DFT results

initially clean (010) facet of α-phase MoO3 with HCl adsorbed to a surface density of 1.5 × 10¹⁴ molecules/cm², 1.29 nm² cell; r²SCAN+rVV10 (remark: from a provisional projection; the slab may be too thin); average Cl–H ICOHP of added Cl bonded to 1 H -7.81 eV; avg. Cl-H bond order from ICOBI, added Cl on 1 H 0.89